An O atom (of a hydroxyl; neighbours Ga at 1.93 Å (which has 4 O), Ga at 1.95 Å (5 O); H at 0.978 Å; 0.98 Å from the defect) at interstitial H (charge +1; as a hydroxyl; nearest metals Ga at 2.4 Å, Ga at 2.5 Å, Zn at 2.7 Å, Ga at 3.0 Å and Ga at 3.1 Å) in a-InGaZnO₄ was studied in LAK on r2SCAN geometries (remark: such values missed their lab check; a learned potential made the glass), where its C_Q(¹⁷O) equals 6.27 MHz and its EFG asymmetry parameter η equals 0.89.